Q: What does r2SCAN with HSE06 band edges give for a $\mathrm{C_{As}}$ center in chalcopyrite zinc silicon diarsenide (in the growth that favours it most)?
A: The energy of formation for net charge 0 with the electron chemical potential at the VBM is 2.46 eV and the energy of formation for net charge -1 with the electron chemical potential at the VBM is 2.49 eV.

Task: estimate the DFT (r2SCAN) result for a (010) slab of barium fluoride (BaF$_{4}$) (P2$_{1}$/m, monoclinic) (outermost layer BaF$_{4}$, subsurface BaF$_{4}$).
Answer: specific surface energy 0.36 J m⁻²